cubic lithium iodide (100) on a cubic indium arsenide (100) substrate; r2SCAN+rVV10 with HSE06 band edges; VBO (LiI − InAs): -1.70 eV; CBO (LiI − InAs): 2.97 eV
I-42d MgGeP2(110) on P63/mmc InGaO3(10-12); r2SCAN+rVV10 with HSE06 band edges; VBO (MgGeP2 − InGaO3): 2.20 eV; CBO (MgGeP2 − InGaO3): 0.99 eV
P-1 Te3SeO8(001) on Pbcm CaNb2O4(011); r2SCAN+rVV10 with HSE06 band edges; VBO (Te3SeO8 − CaNb2O4): -2.46 eV; CBO (Te3SeO8 − CaNb2O4): -0.64 eV
tetragonal silver indium sulfide (110) on a tetragonal AlGaAs2 (100) [zincblende (110)] substrate; r2SCAN+rVV10 with HSE06 band edges (remark: not checked against measurements); VBO (AgInS2 − AlGaAs2): -0.82 eV; CBO (AgInS2 − AlGaAs2): -1.12 eV
cubic silver chloride (100) on a cubic platinum diphosphide (100) substrate; r2SCAN+rVV10 with HSE06 band edges; VBO (AgCl − PtP2): -0.84 eV; CBO (AgCl − PtP2): -0.24 eV
Cmc21 Si2N2O(100) on I4/mmm RbAgO(101); r2SCAN+rVV10 with HSE06 band edges; VBO (Si2N2O − RbAgO): -2.91 eV; CBO (Si2N2O − RbAgO): 0.86 eV
orthorhombic disilicon dinitride oxide (110) on a tetragonal Zr3GeO8 (001) substrate; r2SCAN+rVV10 with HSE06 band edges; VBO (Si2N2O − Zr3GeO8): 1.45 eV; CBO (Si2N2O − Zr3GeO8): 2.38 eV
rhombohedral La4Ti3O12 (10-14) on a cubic aluminum arsenide (100) substrate; r2SCAN+rVV10 with HSE06 band edges; VBO (La4Ti3O12 − AlAs): -3.41 eV; CBO (La4Ti3O12 − AlAs): -0.89 eV
cubic scandium oxide (110) on a cubic sodium chloride (100) substrate; r2SCAN+rVV10 with HSE06 band edges; VBO (Sc2O3 − NaCl): 1.03 eV; CBO (Sc2O3 − NaCl): 0.03 eV
F-43m CdS(100) on F-43m CuI(100), fit 2; r2SCAN+rVV10 with dielectric-dependent hybrid r2SCAN band edges (remark: not checked against measurements); VBO (CdS − CuI): -1.71 eV; CBO (CdS − CuI): -2.05 eV
triclinic calcium pyrovanadate (101) on a cubic rubidium hexachloroplumbate (100) substrate; r2SCAN+rVV10 with HSE06 band edges; VBO (Ca2V2O7 − Rb2PbCl6): 0.26 eV; CBO (Ca2V2O7 − Rb2PbCl6): 2.49 eV
Pmn21 Ag3PSe4(010) on I-42d CuGaSe2(101); r2SCAN+rVV10 with HSE06 band edges; VBO (Ag3PSe4 − CuGaSe2): -0.53 eV; CBO (Ag3PSe4 − CuGaSe2): -0.57 eV